compound, symmetry, case, method, remark, result
reaction of [Co(H2O)6]²⁺ with C6H5N3 in water to give [Co(C6H5N3)(H2O)5]²⁺ and H2O, -, "ligand, in any protonation state: benzotriazole", LC-ωPBE-D3(BJ)/SMD//B3LYP-D4 with no outer waters, the same calculation in ωB97M-V/SMD missed its lab check; the method's mean absolute error on like measurements is 8.8 log units, log10 of the complex formation constant at 25 °C 1.7
Rh, Fm-3m, "freestanding 1.1-nm-thick (111)-oriented thin film, 5 atomic layers, with 8 Cl atoms/nm² adsorbed in an ordered layer on the top face, 300 K, current along [1-21]", PBEsol on rescaled r²SCAN geometries, not checked against measurements; the adsorbed atoms are so close that they probably repel and overlap, width-normalized ballistic conductance at ΔE_F = -0.2 eV 23.7 G₀/nm; width-normalized ballistic conductance at ΔE_F = -0.1 eV 22.3 G₀/nm; width-normalized ballistic conductance at ΔE_F = +0.1 eV 21.5 G₀/nm; width-normalized ballistic conductance at ΔE_F = +0.2 eV 22.1 G₀/nm
CuO(hexafluoroacetylacetonate) adsorbed on Cu(111), -, hfac: hexafluoroacetylacetonate, rev-vdW-DF2, -, shortest bond from adsorbate Cu to surface Cu 2.52 Å; closest O(ads)–Cu(surf) contact 1.96 Å; longest Cu–O bond in the adsorbed species 2.15 Å; longest O–C bond in the adsorbed species 1.28 Å; length of the longest C-C bond within the adsorbed species 1.55 Å; longest C–F bond in the adsorbed species 1.36 Å
gas-phase reaction Ta(NtBu)(NEt2)3 → Ta(NtBu)(NHEt)(NEt2)2 + C2H4, -, -, transition-state theory on ωB97M-V//PBE0-D3(BJ), not checked against measurements, log10 k∞ (s⁻¹) at 200 °C -17.7; log10 k∞ (s⁻¹) at 300 °C -12.2; log10 k∞ (s⁻¹) at 400 °C -8.4
clean W(110) surface, -, "surface W atom (bonded to H and 10 W, and to C of the adsorbate; level with the adsorbate-free surface's top heavy atom; one of 3 alike) beside intact adsorbed Ru(EtCp)2, coverage 0.88 per nm²", r²SCAN on r²SCAN+rVV10 geometries, "partly dissociated, with a bond stretched by over 18%", "ground-state QTAIM charge of W 0.17 e; Bader atomic charge q(W) in the core-hole final state, hole charge counted -0.42 e; highest minus lowest initial-state W 4f7/2 core-level shift (CLS) among like atoms 0.32 eV"
amorphous TiO2 film surface with an areal OH density of 4.1/nm², -, "reaction O-H* + HfCl4 → O-HfCl3* + HCl at a full inhibitor layer of pyridine (bound by pyridine + H* → C5H6N*; 1.4 per nm²), less one molecule per cell,, 1.46 nm² cell", r²SCAN+rVV10, one patch of a glass that a learned potential made, H–Cl distance between the reacting atoms in the transition state 1.40 Å; Hf–O distance between the reacting atoms in the transition state 2.06 Å; O–H distance between the reacting atoms in the transition state 1.43 Å; Hf–Cl distance between the reacting atoms in the transition state 3.05 Å
gas-phase dissociative ionization e⁻ + SnH2(NMe2) → SnH(NMe2)⁺ + H + 2 e⁻, -, -, CCSD(T)//ωB97X-D3(BJ), not checked against measurements, thermodynamic energy threshold E_thr at 0 K 9.28 eV
"HfO2(-111) (monoclinic, hydroxylated, 2.3 terminal OH nm⁻² + 2.3 bridging OH nm⁻²)", -, "B atom (in B2H6; bonded to 4 H) of reacted B2H6 (rearranged), coverage 0.76 per nm²", r²SCAN+rVV10, other products may be lower, minimum B–H bond length 1.19 Å; distance from B to its farthest bonded H neighbor 1.29 Å; perpendicular height above the outermost heavy atom of the adsorbate-free substrate 1.3 Å
(0001) face of beta-Si3N4 bearing 6.0 NH2 and 6.0 NH species per square nanometre, -, "N atom (in C7H14HfN3; bonded to 2 C and Hf; accepting an H bond from N) of the adsorbed product of the step N-Hf(C5H5)(NMe2)2* + N2H4 → N-Hf(C5H5)(NMe2)(NHNH2)* + HNMe2 (earlier: HfCp(NMe2)3 binds at N-H and loses NMe2 as HNMe2), coverage 0.67 per nm²", r²SCAN ΔSCF on r²SCAN+rVV10 geometries, "its lab check passed, but had no case like this; the product may have lower forms", "N 1s BE (vs. E_vac of the adsorbate-free surface, one-point calibration to experiment) 401.65 eV; N 1s binding energy shift relative to the substrate peak 1.23 eV; N 1s initial-state shift vs. the substrate line 0.91 eV; core-hole screening contribution to the N 1s BE shift relative to the substrate signal 0.32 eV"
"Zn occupying Mo sites at a symmetric tilt boundary in C11b MoSi2 (boundary plane (112), tilt axis [1-10])", -, 1.22 solute atoms per nm², LAK + Landauer transport, "the same calculation in r2SCAN missed its lab check on pure metals' clean boundaries; may not be converged; sensitive to the cell, as the crystal has few channels", added area-specific resistance vs. the undoped boundary -2.3 fΩ m²; area-normalized resistance 14.1 fΩ m²; mean electron reflectance 62.2 %; Landauer conductance per unit cross-sectional area 0.04402 ×10¹⁵ S/m²
the gas-phase dissociative electron attachment e⁻ + Hdmae → NMe2 + CH2CH2OH⁻, -, parent molecule: 2-dimethylaminoethanol, B2GP-PLYP-D3(BJ)//ωB97X-D3(BJ), not checked against measurements, thermodynamic energy threshold E_thr at 0 K 2.75 eV
Mo3Al, Pm-3n, "H trapped at a vacancy of Mo, H next to 3 Mo and 1 Al, including the vacancy's formation, H taken from H2 gas, removed Mo referred to the pure element", RPBE on rescaled r²SCAN geometries, not checked against measurements, E_sol (no ZPE) 2.83 eV; energy of solution corrected for zero-point vibrations using r2SCAN frequencies 2.89 eV
LaNi2Si, R-3m, -, DFT-r2SCAN, not checked against measurements, Ni d contribution to the projected density of states at the Fermi level 39 %; Si s-orbital share of the PDOS at E_F 1 %; Si p-state weight in the summed PDOS at E_F 16 %
clean Mo(110) surface, -, "reaction [C5H7O2]* + Mo(CO)6 → [C5H7O2]Mo(CO)5* + CO at a full inhibitor layer of acetylacetone (enol) (bound by Hacac → C5H7O2* + ½ H2; 3.3 per nm²), 1.54 nm² cell, gas at 10 Pa", transition-state theory on rev-vdW-DF2//r²SCAN+rVV10, not checked against measurements; an unconfirmed saddle; with estimated vibrations, "log10(net TOF / s⁻¹) at 150 °C, without competing reactions -25.3; log10(net TOF / s⁻¹) at 250 °C, without competing reactions -21.2; log10(net TOF / s⁻¹) at 350 °C, without competing reactions -18.3"
Al(EtCp)(CH3) adsorbed on Al-terminated RuAl(100), -, -, optB88-vdW//rev-vdW-DF2, the same calculation in rev-vdW-DF2 missed its lab check, "formation energy relative to Al(s), CH4(g) and H2(g) 6.28 eV"
bare (010) face of beta-phase Ga2O3, -, "reaction Ga* + 3 Htfac(g) → Ga vacancy holding 3 H + Ga(tfac)3(g) (tfac = trifluoroacetylacetonate) at a top Ga atom (originally bonded to 3 O), 1.37 nm² cell", rev-vdW-DF2//r²SCAN+rVV10, "r2SCAN+rVV10 missed its lab check on which materials etch; the surface is metastable, as it has a lower form", "overall reaction energy, normalized per atom removed -3.62 eV"